Relaxed structures from a DFT study of a Si vacancy near the interface of HfO2/SiO2 on Si(110)

They can include metastable forms and reference structures, such as a clean host or a free molecule. Learned potentials proposed many of the starting structures, and made any amorphous part.

A periodic cell (H4Hf34O130Si121), relaxed in r2SCAN:
289
Lattice="10.8885 0 0 0 11.549 0 -0.6497 0.8591 35.8661" pbc="T T T"
Si 1.176 3.881 0.124
Si 2.623 9.924 0.095
Si 6.762 4.036 0.272
Si 8.003 6.136 0.268
Si 6.64 8.052 0.309
Si 2.639 2.095 0.44
Si 7.898 10.067 0.407
Si 1.206 0.218 0.529
Si 6.536 0.423 0.54
Si 8.117 2.119 0.493
O 0.443 7.952 1.022
Si 3.785 6.073 2.026
Si -0.034 4.23 2.202
Si 5.312 4.231 2.212
Si 5.252 7.914 2.227
Si 3.868 9.826 2.18
Si 9.538 2.246 2.318
Si 3.962 2.268 2.345
Si 9.242 5.979 2.298
Si 10.741 0.225 2.423
Si 5.158 0.259 2.37
Si 10.492 7.955 2.447
Si 9.236 9.949 2.373
Si 2.63 6.066 4.124
Si 6.626 0.287 4.22
Si 2.534 2.24 4.22
Si 8.026 2.218 4.176
Si 6.606 4.113 4.183
Si 1.217 4.192 4.206
Si 7.948 6.021 4.24
Si 1.162 7.933 4.224
Si 6.597 7.959 4.174
Si 2.526 9.855 4.152
Si 1.237 0.264 4.272
Si 7.93 9.892 4.296
Si 5.258 0.284 6.128
Si 10.715 0.265 6.142
Si 3.895 2.204 6.141
Si 9.355 2.198 6.141
Si 5.263 4.113 6.12
Si 10.721 4.13 6.14
Si 3.892 6.034 6.123
Si 9.341 6.04 6.138
Si 5.26 7.944 6.104
Si 3.923 9.877 6.083
Si 10.715 7.954 6.163
Si 9.35 9.883 6.176
Si 1.212 0.251 8.021
Si 6.62 4.103 8.049
Si 7.972 6.035 8.045
Si 6.596 7.947 8.032
Si 2.575 9.882 8.04
Si 6.611 0.267 8.056
Si 2.551 2.191 8.067
Si 7.989 2.188 8.081
Si 1.187 4.109 8.099
Si 2.567 6.016 8.089
Si 1.217 7.958 8.066
Si 7.957 9.872 8.084
Si 9.398 6.046 9.911
Si 10.684 11.778 9.865
Si 5.255 0.259 9.979
Si 3.876 2.191 10.018
Si 9.387 2.171 10.001
Si -0.179 4.12 10.046
Si 5.298 4.076 10.004
Si 5.235 7.933 9.957
Si -0.153 7.97 9.972
Si 3.9 9.878 10.018
Si 9.334 9.869 9.993
Si 3.902 5.978 10.052
Si 6.84 4.062 11.814
Si 8.079 6.037 11.811
Si 6.69 7.918 11.787
Si 1.11 11.777 11.751
Si 2.355 2.214 11.852
Si 1.234 7.912 11.877
Si 6.652 11.816 11.866
Si 8.101 2.099 11.982
Si 2.531 5.981 12.006
Si 2.513 9.89 11.965
Si 8.016 9.867 11.958
Si 1.01 4.111 12.116
Si 5.356 4.132 13.542
Si 5.137 0.475 13.625
Si 3.813 2.377 13.608
Si 5.368 8.035 13.684
Si -0.133 11.74 13.711
Si 4.049 6.039 13.824
Si 9.275 6.032 13.818
Si -0.08 7.819 13.785
Si 4.087 9.956 13.751
Si 9.48 9.72 13.852
Si 9.219 1.925 14.119
Si 10.435 4.022 14.158
O 1.238 11.866 14.682
H 5.848 0.743 14.879
H 8.287 6.257 14.913
O 6.348 8.353 14.966
O 3.266 2.814 15.142
O 5.62 3.978 15.215
O 0.844 7.834 15.183
O 3.496 5.508 15.323
O 8.754 9.357 15.301
O 8.236 1.493 15.406
O 3.837 9.726 15.379
O 0.258 4.245 15.665
Si 4.095 4.057 15.861
Si 7.269 9.243 15.941
O 6.834 10.801 16.122
Si 1.249 11.55 16.256
O 0.419 10.169 16.413
Si 7.609 0.597 16.628
Si 0.917 8.636 16.575
Si 3.437 9.921 16.91
O 0.502 1.171 17.018
O 2.69 11.363 16.956
Si -0.116 4.511 17.204
O 2.408 8.69 17.208
O 9.417 5.395 17.366
O 7.187 8.494 17.358
O 6.526 1.425 17.533
O 4.044 3.932 17.454
O 8.786 11.664 17.643
O -0.063 8.014 17.673
O 1.081 5.257 18.008
O 10.425 3.183 18.057
O 4.527 9.918 18.109
Si 0.48 1.937 18.415
O 7.057 5.879 18.65
Si 8.648 5.753 18.72
O 1.941 2.314 19.027
Si 6.514 1.8 19.118
O 8.986 7.329 19.178
Hf 6.855 7.931 19.183
Si 10.485 8.003 19.23
O 7.315 3.161 19.355
Hf 3.653 3.708 19.366
Hf 9.127 11.14 19.495
Si 1.265 5.554 19.614
O -0.104 1.014 19.652
O 4.775 7.889 19.669
Si 4.225 9.465 19.66
O 5.007 2.051 19.765
O 2.85 5.58 19.866
O 7.722 9.62 19.878
O 7.261 0.607 19.976
O 0.602 6.997 19.99
O 10.386 9.445 19.962
O 9.002 4.985 20.104
O 2.732 9.786 20.138
O 0.588 4.381 20.492
O 5.03 4.766 20.521
Hf 7.006 4.542 20.741
O 5.232 10.104 20.752
O 6.706 6.711 21.027
Hf 1.624 1.453 21.085
O 3.005 2.947 21.162
Hf 4.495 6.624 21.428
O 9.042 11.287 21.538
Hf 6.92 10.744 21.598
O 3.191 12.016 21.802
Hf 10.107 4.661 21.937
Hf 4.6 2.093 22.001
O 3.094 7.947 22.026
O 0.736 11.184 21.993
O 6.403 3.044 22.068
O 9.559 7.416 22.091
Hf 10.005 9.409 22.213
Hf 2.502 9.981 22.151
O 8.082 5.01 22.554
O 7.808 9.189 22.583
O 5.675 11.988 22.628
O 9.464 2.858 22.682
O 1.029 2.139 22.849
O 3.409 5.559 22.818
Hf 7.742 7.117 22.819
O 0.953 8.766 22.948
O 0.532 5.533 23.019
O 5.613 7.391 23.125
Hf 10.155 0.855 23.235
Hf 1.793 6.969 23.465
O 3.755 2.87 23.747
Hf 7.603 2.896 23.746
O 3.802 9.993 23.773
O 8.261 0.964 23.926
O 9.794 10.458 23.876
O 5.977 4.682 24.457
Hf 4.011 4.816 24.556
O 6.309 10.095 24.62
Hf 5.007 11.647 24.58
Hf 4.889 8.468 24.652
O 6.051 1.87 24.77
Hf 1.927 2.253 24.76
O 8.353 6.754 24.769
O 3.333 7.111 24.852
O 0.216 1.065 25.018
O 3.158 0.713 25.271
O 2.087 4.239 25.315
O 0.698 6.793 25.382
Hf 8.308 10.507 25.392
O 7.967 3.51 25.645
Hf 7.17 5.442 26.008
O 5.87 7.059 26.026
O 9.793 9.233 26.008
Hf 9.821 7.352 26.136
O 8.897 11.96 26.519
O 5.348 11.786 26.645
Hf 6.429 2.346 26.715
O 3.883 5.421 26.679
O 4.556 9.22 26.655
Hf 1.749 5.671 26.834
O 1.606 1.967 26.877
O 7.405 9.701 27.018
O 4.386 2.548 27.15
Hf -0.072 11.947 27.056
O 8.597 6.133 27.343
Hf 3.283 0.731 27.408
O 6.216 4.282 27.375
Hf 4.501 7.325 27.517
O 1.772 10.755 27.502
O 0.139 4.62 27.561
O 2.488 7.536 27.689
Hf 5.828 10.169 27.947
O -0.07 7.354 27.999
Hf 4.392 4.157 28.402
Hf 1.151 8.944 28.434
O -0.389 1.634 28.496
O 6.753 1.747 28.539
O 2.449 4.527 28.494
O 10.37 10.318 28.498
Hf 1.034 2.983 28.655
Hf 9.766 5.627 28.982
O 5.44 8.475 29.007
O 4.34 11.401 29.002
O 4.937 6.021 29.064
O 2.655 1.799 29.226
O 7.93 11.27 29.451
O 8.239 4.584 29.723
Si 9.35 10.523 29.747
Si 7.276 1.141 29.921
O 0.158 4.241 30.111
O 8.854 9.085 30.193
O 4.676 3.259 30.285
O 1.596 8.648 30.307
Hf 4.121 1.126 30.546
O 8.358 2.118 30.587
O 9.74 6.754 30.619
Hf 5.389 7.151 30.697
O 6.043 0.865 30.918
O 10.196 11.299 30.875
Si 8.15 3.666 31.043
Si 8.764 7.872 31.24
O 7.225 7.392 31.331
O 3.94 8.221 31.436
O 0.34 2.136 31.54
Si -0.005 3.722 31.653
Si 5.18 3.98 31.695
O 4.817 5.523 31.725
Si 2.365 8.282 31.718
O 6.773 3.811 31.855
O 3.208 11.736 31.987
O 9.356 3.967 32.094
Si -0.341 12.299 32.075
O 1.882 6.914 32.464
O 1.032 4.446 32.645
O 9.211 8.514 32.69
O 4.421 3.017 32.779
O 2.069 9.439 32.805
O 9.206 1.025 32.928
O 0.768 11.619 33.023
Si 2.266 11.021 33.07
Si 1.018 5.897 33.37
O -0.512 6.401 33.44
Si 9.728 7.756 34.02
Si 4.4 3.016 34.413
Si 8.967 1.15 34.514
O 2.83 11.161 34.595
O 8.116 2.476 34.894
O 2.863 2.96 34.897
O 5.123 4.404 34.88
O 5.136 1.682 34.968
O 1.408 5.757 34.955
O 8.528 7.33 35.003
H 5.108 8.916 34.967
O 8.294 11.302 35.023
O -0.457 1.345 35.143
H -0.623 4.284 35.156
Si 0.519 8.927 35.476

A periodic cell (H4Hf34O130Si121), relaxed in r2SCAN:
289
Lattice="10.8885 0 0 0 11.549 0 -0.6497 0.8591 35.8661" pbc="T T T"
Si 6.836 4.018 0.204
Si 8.19 6.18 0.227
Si 6.645 7.955 0.198
Si 2.411 5.563 0.327
Si 7.882 9.995 0.278
Si 1.074 0.096 0.398
Si 2.562 1.961 0.388
Si 8.011 2.013 0.447
Si 6.419 0.319 0.456
Si 0.999 3.735 0.476
Si 3.567 9.576 1.986
Si 3.915 5.85 2.134
Si 10.83 7.669 2.138
Si 5.197 7.845 2.094
Si 5.371 3.972 2.162
Si 9.363 9.632 2.161
Si 4.997 11.526 2.239
Si 9.37 1.934 2.336
Si 3.914 2.058 2.284
Si 9.326 5.868 2.277
Si 10.617 3.894 2.401
Si 10.714 11.56 2.365
Si 2.535 5.868 4.118
Si 6.539 7.785 4.08
Si 2.5 9.65 4.115
Si 7.972 9.657 4.096
Si 6.535 11.552 4.088
Si 2.513 2.035 4.187
Si 7.892 1.951 4.158
Si 6.608 3.937 4.161
Si 1.161 3.954 4.244
Si 7.931 5.873 4.16
Si 1.114 7.761 4.159
Si 1.204 11.608 4.219
Si 5.231 7.779 6.044
Si 3.89 2.006 6.09
Si 9.292 1.996 6.094
Si 5.238 3.935 6.079
Si 10.653 3.944 6.148
Si 3.875 5.856 6.073
Si 9.292 5.876 6.089
Si 10.679 7.776 6.104
Si 3.875 9.693 6.05
Si 9.303 9.696 6.067
Si 5.239 11.611 6.057
Si 10.674 11.628 6.083
Si 2.525 2.022 8.015
Si 7.954 2.021 8.048
Si 6.591 3.943 8.012
Si 2.526 5.858 8.034
Si 7.94 5.878 8.007
Si 1.173 7.798 8.02
Si 6.564 7.789 7.983
Si 2.533 9.718 8.006
Si 7.934 9.708 8.006
Si 1.17 11.637 7.97
Si 6.581 11.645 7.994
Si 1.151 3.941 8.079
Si 10.658 11.638 9.826
Si 9.37 5.905 9.875
Si -0.179 7.827 9.941
Si 5.204 7.798 9.918
Si 9.308 9.726 9.93
Si 5.223 11.664 9.919
Si 3.844 2.049 9.976
Si 9.359 2.03 9.968
Si 5.264 3.938 9.963
Si 10.686 3.979 10.031
Si 3.867 5.843 10.001
Si 3.861 9.738 9.984
Si 1.082 11.659 11.718
Si 2.335 2.092 11.827
Si 6.811 3.944 11.772
Si 8.05 5.921 11.776
Si 6.659 7.802 11.757
Si 6.625 11.695 11.801
Si 8.07 1.982 11.947
Si 1.198 7.794 11.862
Si 2.482 9.769 11.94
Si 7.994 9.75 11.902
Si 2.51 5.869 11.971
Si 0.991 3.995 12.101
Si 5.336 4.026 13.506
Si 5.121 0.363 13.567
Si 3.796 2.269 13.586
Si 5.357 7.948 13.675
Si 4.06 9.856 13.725
Si -0.163 11.67 13.678
Si 4.041 5.94 13.788
Si 9.242 5.948 13.788
Si -0.114 7.742 13.783
Si 9.451 9.649 13.816
Si 9.188 1.851 14.093
Si 10.408 3.947 14.144
O 1.201 11.843 14.65
H 5.886 0.596 14.794
H 8.242 6.157 14.875
O 6.327 8.316 14.955
O 3.259 2.709 15.123
O 5.606 3.881 15.177
O 0.79 7.789 15.195
O 3.477 5.404 15.279
O 8.718 9.326 15.268
O 8.221 1.437 15.395
O 3.832 9.662 15.361
O 0.212 4.205 15.655
Si 4.084 3.963 15.833
Si 7.245 9.212 15.934
O 6.819 10.771 16.151
Si 1.236 11.537 16.226
O 0.402 10.157 16.384
Si 7.607 0.566 16.643
Si 0.888 8.623 16.57
Si 3.423 9.895 16.887
O 2.688 11.342 16.898
O 0.517 1.164 17.01
Si -0.149 4.5 17.195
O 2.384 8.675 17.195
O 4.045 3.874 17.427
O 9.387 5.391 17.365
O 7.175 8.47 17.355
O 6.545 1.425 17.546
O -0.082 8.039 17.695
O 8.792 11.643 17.65
O 1.042 5.266 17.988
O 10.416 3.17 18.053
O 4.506 9.92 18.094
Si 0.495 1.939 18.405
Si 8.646 5.774 18.728
O 7.053 5.9 18.682
O 1.95 2.338 19.019
Si 6.534 1.829 19.125
O 8.983 7.35 19.192
Hf 6.863 7.962 19.201
Si 10.484 8.023 19.257
O 7.319 3.2 19.359
Hf 3.674 3.742 19.355
Hf 9.144 11.158 19.513
O -0.084 1.023 19.648
Si 1.255 5.555 19.593
O 4.786 7.942 19.696
Si 4.23 9.518 19.663
O 5.029 2.083 19.778
O 2.843 5.59 19.81
O 7.727 9.649 19.895
O 7.289 0.647 19.991
O 0.595 6.997 19.995
O 10.394 9.464 19.994
O 9.014 5.012 20.112
O 2.74 9.842 20.15
O 0.593 4.387 20.493
O 5.036 4.823 20.522
Hf 7.013 4.586 20.749
O 5.241 10.181 20.738
Hf 1.633 1.506 21.087
O 3.02 2.994 21.148
O 6.72 6.76 21.052
Hf 4.524 6.688 21.453
Hf 6.926 10.8 21.616
O 9.053 11.326 21.556
O 3.198 0.525 21.818
Hf 10.123 4.704 21.943
Hf 4.613 2.15 22.003
O 3.114 8.011 22.041
O 0.745 11.247 22.015
O 6.414 3.103 22.093
O 9.567 7.489 22.123
Hf 2.513 10.042 22.165
Hf 10.012 9.481 22.263
O 8.099 5.065 22.557
O 7.811 9.256 22.628
O 9.476 2.92 22.708
O 5.683 12.047 22.654
O 1.049 2.216 22.844
O 3.431 5.618 22.812
Hf 7.76 7.163 22.849
O 0.55 5.591 23.017
O 0.97 8.828 22.97
O 5.631 7.46 23.148
Hf 10.176 0.931 23.262
Hf 1.809 7.026 23.475
O 3.79 2.957 23.742
Hf 7.613 2.966 23.778
O 3.806 10.065 23.8
O 8.269 1.032 23.927
O 9.828 10.549 23.925
O 6.018 4.752 24.499
Hf 4.054 4.908 24.56
Hf 4.982 11.735 24.607
Hf 4.913 8.548 24.676
O 6.308 10.188 24.681
O 6.081 1.926 24.826
Hf 1.94 2.375 24.763
O 8.375 6.753 24.789
O 3.37 7.16 24.846
O 0.226 1.23 25.039
O 3.148 0.856 25.289
O 2.133 4.357 25.306
O 0.722 6.876 25.396
Hf 8.303 10.628 25.437
O 7.993 3.577 25.677
O 9.683 9.25 26.014
Hf 7.199 5.504 26.071
O 5.915 7.161 26.061
Hf 9.824 7.381 26.157
O 8.93 12.118 26.506
O 3.962 5.504 26.698
O 4.557 9.305 26.673
O 5.253 11.883 26.67
Hf 6.47 2.403 26.769
Hf 1.813 5.759 26.833
O 1.629 2.164 26.929
O 7.401 9.993 27.135
Hf -0.066 12.186 27.088
O 4.437 2.663 27.224
O 8.615 6.22 27.4
O 1.783 10.944 27.394
Hf 3.278 0.904 27.459
O 6.305 4.327 27.469
Hf 4.536 7.424 27.542
O 2.503 7.62 27.581
O 0.18 4.814 27.652
O -0.111 7.536 28.037
Hf 5.757 10.322 27.984
Hf 1.175 9.116 28.234
Hf 4.455 4.291 28.448
O 6.826 1.626 28.521
O -0.403 1.881 28.521
O 2.507 4.659 28.521
O -0.457 10.543 28.474
Hf 1.061 3.17 28.756
O 5.48 8.592 29.016
Hf 9.824 5.847 29.091
O 5.01 6.155 29.106
O 4.311 11.548 29.079
O 2.65 1.944 29.329
O 8.104 11.4 29.746
O 8.256 4.85 29.839
Si 9.571 10.735 29.845
Si 7.342 1.256 29.997
O 1.868 8.871 29.988
O 0.216 4.471 30.215
O 4.748 3.402 30.313
O 9.274 9.266 30.353
O 8.355 2.359 30.58
Hf 4.129 1.258 30.656
Hf 5.526 7.331 30.725
O 9.831 6.883 30.808
O -0.365 11.596 30.828
O 6.065 1.028 30.957
Si 8.176 3.877 31.12
O 7.351 7.734 31.363
Si 8.941 8.095 31.402
Si 2.486 8.495 31.446
O 4.09 8.46 31.42
O 0.418 2.439 31.709
Si 5.218 4.133 31.731
Si 0.046 4.024 31.787
O 4.907 5.694 31.753
O 6.803 3.955 31.958
O 1.954 7.066 32
Si -0.229 0.995 32.113
O 9.38 4.182 32.184
O 3.298 11.854 32.175
O 1.896 9.611 32.425
O 4.39 3.129 32.746
O 9.219 1.112 32.839
O 1.04 4.798 32.8
O 9.371 8.72 32.859
Si 2.214 11.048 33.06
O 0.835 11.886 33.124
Si 1.356 6.321 33.29
O -0.009 6.943 33.853
Si 10.023 8.245 34.267
Si 8.839 1.165 34.404
Si 4.343 3.037 34.383
O 2.33 6.444 34.625
O 2.516 10.694 34.632
O 7.91 2.438 34.785
H 5.141 8.713 34.843
O 8.182 11.285 34.835
O 4.995 1.641 34.904
O 2.793 3.036 34.862
O 5.126 4.384 34.867
O 0.146 9.365 34.982
O 10.214 1.471 35.172
H -0.55 4.555 35.157
O 8.799 7.656 35.174
Si 1.297 10.391 35.721

A periodic cell (H4Hf34O130Si121), relaxed in r2SCAN:
289
Lattice="10.8885 0 0 0 11.549 0 -0.6497 0.8591 35.8661" pbc="T T T"
Si 8.098 6.067 0.219
Si 6.745 8.036 0.185
Si 6.745 4.042 0.265
Si 2.322 9.899 0.43
Si 7.91 10.102 0.356
Si 1.138 0.346 0.542
Si 6.489 0.428 0.517
Si 8.074 2.119 0.476
Si 2.583 2.187 0.456
Si 0.991 3.895 0.472
Si 3.731 6.136 1.885
Si 5.257 4.245 2.14
Si 5.264 7.981 2.079
Si 0.001 8.214 2.064
Si 9.439 6.217 2.187
Si 3.861 9.883 2.232
Si 3.922 2.296 2.347
Si 9.32 9.978 2.274
Si 5.15 0.305 2.377
Si 10.69 0.34 2.434
Si 9.376 2.264 2.393
Si 10.666 4.202 2.412
Si 2.54 6.13 4.027
Si 6.609 4.248 4.113
Si 8.03 6.144 4.118
Si 1.139 8.039 4.125
Si 6.571 7.989 4.093
Si 6.609 0.295 4.22
Si 2.523 2.28 4.234
Si 7.909 2.262 4.209
Si 2.552 9.906 4.206
Si 7.953 9.908 4.185
Si 1.228 0.307 4.258
Si 1.188 4.213 4.261
Si 3.872 6.097 6.025
Si 5.258 0.313 6.133
Si 10.684 0.307 6.111
Si 3.921 2.258 6.119
Si 9.322 2.251 6.126
Si 5.269 4.2 6.064
Si 9.33 6.103 6.09
Si 5.255 7.995 6.053
Si 10.711 8.007 6.093
Si 3.919 9.927 6.122
Si 9.323 9.916 6.117
Si 10.696 4.181 6.174
Si 1.193 0.297 7.993
Si 2.553 2.234 8.04
Si 6.611 4.157 8.013
Si 2.551 6.064 8.02
Si 7.97 6.084 8.009
Si 1.198 8.001 8.019
Si 6.585 7.986 7.995
Si 7.95 9.908 8.046
Si 6.611 0.307 8.052
Si 7.978 2.235 8.075
Si 1.18 4.149 8.104
Si 2.555 9.922 8.05
Si 10.677 0.267 9.85
Si 9.39 6.082 9.885
Si -0.158 8.004 9.942
Si 5.226 7.971 9.928
Si 5.248 0.292 9.97
Si 3.868 2.225 9.998
Si 9.379 2.211 9.996
Si 5.288 4.115 9.971
Si -0.182 4.158 10.048
Si 3.89 6.018 9.998
Si 3.887 9.914 10.019
Si 9.328 9.901 9.961
Si 1.103 11.805 11.741
Si 2.348 2.243 11.836
Si 6.828 4.093 11.79
Si 8.07 6.066 11.787
Si 6.678 7.947 11.766
Si 6.647 0.294 11.855
Si 1.226 7.944 11.856
Si 8.013 9.892 11.935
Si 8.092 2.129 11.978
Si 2.527 6.014 11.969
Si 2.509 9.919 11.97
Si 1.006 4.143 12.113
Si 5.346 4.158 13.523
Si 5.138 0.501 13.62
Si 3.808 2.4 13.593
Si 5.364 8.057 13.676
Si -0.139 11.756 13.704
Si 9.267 6.05 13.799
Si 4.041 6.063 13.8
Si -0.086 7.833 13.772
Si 9.472 9.734 13.841
Si 4.089 9.982 13.758
Si 9.212 1.94 14.119
Si 10.427 4.04 14.155
O 1.229 11.872 14.68
H 5.855 0.782 14.867
H 8.276 6.279 14.889
O 6.345 8.356 14.963
O 3.258 2.837 15.124
O 5.607 4.007 15.196
O 0.835 7.837 15.173
O 3.481 5.529 15.295
O 8.743 9.365 15.286
O 8.245 1.498 15.414
O 3.857 9.754 15.387
O 0.245 4.257 15.662
Si 4.082 4.082 15.847
Si 7.263 9.25 15.941
O 6.828 10.811 16.108
Si 1.238 11.549 16.254
O 0.413 10.164 16.403
Si 7.614 0.594 16.634
Si 0.917 8.634 16.569
Si 3.437 9.931 16.917
O 0.484 1.165 17.016
O 2.677 11.367 16.96
Si -0.129 4.509 17.205
O 2.413 8.692 17.191
O 4.031 3.951 17.438
O 9.402 5.391 17.365
O 7.184 8.513 17.364
O 6.538 1.423 17.543
O 8.781 11.639 17.649
O -0.05 8.012 17.679
O 1.066 5.253 18.011
O 10.414 3.177 18.051
O 4.521 9.93 18.122
Si 0.471 1.933 18.414
Si 8.645 5.752 18.725
O 7.053 5.882 18.658
O 1.935 2.309 19.018
Si 6.524 1.792 19.13
O 8.988 7.328 19.174
Hf 6.857 7.931 19.193
Si 10.49 7.997 19.237
O 7.326 3.152 19.37
Hf 3.657 3.707 19.358
Hf 9.126 11.122 19.506
Si 1.256 5.538 19.619
O -0.11 1.009 19.652
O 4.78 7.893 19.675
Si 4.234 9.471 19.675
O 5.012 2.048 19.761
O 2.842 5.563 19.862
O 7.726 9.605 19.916
O 7.265 0.597 19.991
O 0.596 6.983 19.999
O 10.391 9.436 19.973
O 9.001 4.985 20.108
O 2.739 9.783 20.151
O 0.578 4.364 20.496
O 5.031 4.77 20.513
Hf 7.004 4.539 20.749
O 5.244 10.104 20.769
O 6.709 6.718 21.042
Hf 1.625 1.442 21.081
O 3.005 2.937 21.149
Hf 4.504 6.624 21.442
O 9.052 11.27 21.547
Hf 6.929 10.746 21.635
O 3.187 12.007 21.812
Hf 10.1 4.649 21.945
Hf 4.595 2.084 21.998
O 3.098 7.938 22.034
O 0.737 11.176 21.998
O 6.394 3.04 22.08
O 9.551 7.419 22.113
Hf 10.011 9.408 22.243
Hf 2.499 9.97 22.164
O 8.076 5.007 22.546
O 5.66 11.982 22.647
O 9.453 2.859 22.71
O 7.821 9.201 22.654
O 1.027 2.139 22.834
O 3.422 5.545 22.815
Hf 7.742 7.1 22.847
O 0.531 5.521 23.02
O 0.958 8.751 22.96
Hf 10.153 0.858 23.236
O 5.617 7.375 23.153
Hf 1.798 6.948 23.474
O 3.771 2.86 23.743
Hf 7.584 2.868 23.769
O 3.781 9.965 23.8
O 8.228 0.929 23.866
O 9.84 10.475 23.907
O 5.993 4.628 24.483
Hf 4.029 4.814 24.562
O 6.277 10.081 24.641
Hf 4.961 11.632 24.59
Hf 4.887 8.448 24.69
O 6.057 1.82 24.83
Hf 1.926 2.263 24.756
O 8.353 6.639 24.779
O 3.344 7.064 24.861
O 0.188 1.134 25.022
O 3.128 0.722 25.265
O 2.119 4.24 25.313
O 0.723 6.775 25.387
Hf 8.277 10.475 25.369
O 7.975 3.454 25.669
Hf 7.168 5.376 26.049
O 5.89 7.029 26.046
O 9.683 9.12 25.959
Hf 9.817 7.255 26.14
O 8.871 11.96 26.462
O 3.936 5.386 26.703
O 4.562 9.18 26.692
O 5.239 11.729 26.658
Hf 6.449 2.261 26.767
Hf 1.793 5.662 26.844
O 1.627 1.984 26.883
O 7.385 9.788 27.05
Hf -0.115 11.992 27.038
O 4.41 2.504 27.232
Hf 3.268 0.722 27.44
O 6.27 4.182 27.449
O 8.591 6.074 27.374
O 1.721 10.776 27.393
O 0.172 4.633 27.561
Hf 4.539 7.301 27.552
O 2.509 7.507 27.67
O -0.086 7.345 28.001
Hf 5.811 10.19 27.997
Hf 1.139 8.979 28.286
O 10.325 10.335 28.448
O 6.743 1.424 28.513
O -0.428 1.688 28.456
Hf 4.427 4.136 28.451
O 2.482 4.504 28.509
Hf 1.06 2.973 28.648
Hf 9.784 5.586 29.008
O 5.531 8.444 29.009
O 5.015 5.997 29.09
O 4.255 11.353 29.075
O 2.614 1.75 29.3
O 7.912 11.101 29.662
O 8.264 4.532 29.767
Si 9.422 10.494 29.796
Si 7.234 1.008 29.983
O 0.161 4.172 30.099
O 1.769 8.933 30.095
O 4.702 3.199 30.314
O 9.192 9.049 30.388
O 8.304 2.049 30.563
Hf 4.022 1.03 30.67
O 9.774 6.642 30.676
Hf 5.514 7.148 30.712
O 10.293 11.388 30.802
O 5.965 0.807 30.96
Si 8.193 3.589 31.072
O 4.03 8.238 31.35
O 7.333 7.49 31.403
Si 8.923 7.816 31.378
Si 2.434 8.331 31.462
O 0.46 2.084 31.614
Si 0.096 3.664 31.651
Si 5.23 3.941 31.706
O 4.932 5.504 31.722
O 1.804 6.858 31.742
O 6.82 3.734 31.906
O 9.443 3.854 32.098
Si -0.301 12.273 32.093
O 3.177 11.646 32.23
O 1.296 4.373 32.477
O 2.047 9.276 32.704
O 4.401 3.026 32.789
O 9.216 1.052 32.886
O 9.472 8.275 32.867
Si 1.326 5.924 32.962
O 0.686 11.475 33.072
Si 2.15 10.811 33.188
O -0.233 6.096 33.373
Si 9.941 7.339 34.111
O 2.212 6.271 34.298
Si 4.339 3.065 34.419
Si 8.958 1.202 34.467
H 5.221 8.911 34.838
O 2.427 10.683 34.815
O 8.107 2.525 34.879
O 2.798 3.101 34.91
O 5.121 4.429 34.858
O 8.6 6.911 34.897
O 5.003 1.698 34.996
O 8.253 11.369 34.953
O -0.47 1.405 35.106
O 0.247 7.811 35.17
H 10.221 4.406 35.297
Si 1.429 6.711 35.703
